Computed values

PBE run on tetragonal AsB2Sb in P-4m2 finished: lowest optical phonon at the zone centre (negative if imaginary) = 155.7 cm⁻¹
PBE run on wurtzite InP in P63mc finished: lowest optical phonon at the zone centre (negative if imaginary) = 53.56 cm⁻¹
Stillinger-Weber (force field) run on 4H-zinc monosulfide, (0001) biaxial strain, ε = -0.8% finished: lowest optical phonon at the zone centre (negative if imaginary) = 56.26 cm⁻¹
PBEsol run on monoclinic CdO3SZn3 in Pm, (001) biaxial strain, ε = -0.75% finished: lowest optical phonon at the zone centre (negative if imaginary) = 42.37 cm⁻¹